crystal & space group & case & theory & smallest-magnitude principal value of the ¹H hyperfine tensor [MHz] & intermediate-magnitude principal value of the ¹H hyperfine tensor [MHz] & largest-magnitude eigenvalue of A(¹H) [MHz] \\
\hline
cubic Y2O3 & Ia-3 & Hf on Y's site next to interstitial H, charge -1, spin 1/2, on the Y site with 6 O at a mean 2.28 Å, about C1 symmetry, nucleus: H with 4 Y at 2.28 to 2.37 Å and 5 O at 2.54 to 2.61 Å, part of the defect, 4.23 Å from the atom with the most spin & HSE06 hybrid DFT & -0.26 & -0.29 & 0.92 \\